Computed values

DFT (PBEsol) gives Al2 As1 In1 Sb2 [Cm] a volume of 29 Å³/atom. RPBE gives Br1 F5 K2 Os1 [I4mm] a near-Fermi-level density of states (DOS, window half-width ≈ 0.2 eV) of 0.619 states/eV per atom, a spin polarisation near the Fermi level of -100 % and a highest spin magnetic moment among all atomic sites of 1.456 Bohr magnetons. DFT (PBE) predicts that F6 Lu1 Y1 [P2/m] has a modulus of rigidity (Hill average) of 39.07 GPa, a VRH Young's modulus of 101.6 GPa, a ν_H of 0.300, a polycrystalline P-wave velocity of 5.063 km/s and a transverse wave speed c_T in a polycrystalline solid of 2.707 km/s. rev-vdW-DF2 gives InFePI [P4mm] a volume of 25 Å³/atom. r2SCAN meta-GGA gives Y2Pd2Pb [P4/mbm] (+0.5% uniaxial strain along [001]) (remark: doubtful) a near-Fermi-level density of states (DOS, window half-width ≈ 0.2 eV) of 0.497 states/eV per atom. HSEsol predicts that ordered Mg0.75Zn0.25O [Cmmm] has a calculated lowest direct band-gap energy E_dir of 5.225 eV. DFT (PBEsol) predicts that Al1 Ga3 La2 Ni2 [Amm2] has a unit-cell edge length a of 4.178 angstrom, a lattice constant b of 4.234 angstrom, a c of 17.54 angstrom, a density of 6.759 g/cm³, a mean nearest-neighbor separation of 2.615 angstrom and a shortest La–neighbor distance in the first coordination shell of 3.198 angstrom. DFT (PBE) predicts that Ag2 In2 Se3 Te1 [Fmm2] has an enthalpy of formation of -0.4 eV/atom. DFT (PBEsol) gives GeSi2N4 [P21/m] (+1% uniaxial strain along [010]) a hole effective mass (harmonic mean over directions) of 1.078 m_e, a strain energy of 1.471 meV atom⁻¹ and an applied uniaxial stress (σ > 0 for tension) of 4.368 GPa. TPSS gives ordered AlAs0.4Sb0.6 [R3m] (on the lattice of Ga5As2Sb3) a hole effective mass (harmonic mean over directions) of 0.232 m_e. PET-OMat-S (machine-learned potential) gives La2 Li2 Si2 Sn1 [Cmc2_1] a volume of 23 Å³/atom. RPBE gives Al3 As1 Sb2 [Imm2] (remark: without LO-TO splitting) an ω_max(Γ) of 331 1/cm.